Computed values

CaLa2P in R-3m / PET-OMat-S (machine-learned potential) / compression modulus 23 GPa
CaYPS in R3m / PET-MAD-S 1.6 (machine-learned potential) / compression modulus 63 GPa
Na$_2$AgI$_2$Cl in Immm / DFT (LDA) / compression modulus 29 GPa
Sc$_4$CuAg$_5$ in Cmmm / DFT-PBEsol / compression modulus 99 GPa
Ti$_4$NbN$_4$ in I4/m / DFT-PBEsol / compression modulus 265 GPa
Sr3CaMgIn3 in R3m / DFT-PBEsol / compression modulus 30 GPa
Sc$_6$GeTe$_5$ in C2/m / DFT-r2SCAN / compression modulus 65 GPa
SbTeSe in C2/m / DFT-PBEsol / compression modulus 22 GPa
SrPtWO$_6$ in P312 / DFT-PBEsol / compression modulus 100 GPa
BaZnIn in C2/m / DFT-PBEsol / compression modulus 31 GPa
ZrSiO4 in I41/amd / DFT-r2SCAN / compression modulus 227 GPa [lab value: bulk modulus 223.9 GPa (zircon, 298 K, adiabatic)]
Ta$_4$CrW$_3$N$_4$ in I4mm / MACE-MPA-0 (machine-learned potential) / compression modulus 311 GPa
VSnSe4 in P-1 / r²SCAN+rVV10 / compression modulus 35 GPa
BaZrPd2Sb2 in P-3m1 / PET-OMAD-S (machine-learned potential) / compression modulus 74 GPa
Cr$_2$Co$_5$Ir in I4/mmm / DFT-r2SCAN (remark: doubtful: the cells may be in different spin or electronic states, so their differences needn't come from the stated change) / compression modulus 166 GPa
Sc3RuCoAl3Ga in P-6 / MACE-MPA-0 (machine-learned potential) / compression modulus 107 GPa
Hf4GaSnN2 in P-6m2 / PET-OMAD-S (machine-learned potential) / compression modulus 150 GPa
CePdSb in P6$_3$/mmc / PET-OMat-S (machine-learned potential) / compression modulus 72 GPa
La$_6$AgGa in I4/mmm / DFT-PBEsol / compression modulus 37 GPa
Cs2BiF6 in Fm-3m / DFT-PBEsol / compression modulus 12 GPa
Sc$_4$ZrTaCo$_6$ in I4/mmm / MACE-MPA-0 (machine-learned potential) / compression modulus 128 GPa
Mg$_2$Zn$_3$O$_5$ in C2 / DFT-PBEsol / compression modulus 134 GPa
PtCoNi$_2$Si$_2$ in P4mm / DFT-PBEsol / compression modulus 229 GPa
Sr$_2$CaPdAl$_3$Ge$_2$ in Amm2 / DFT-PBEsol / compression modulus 63 GPa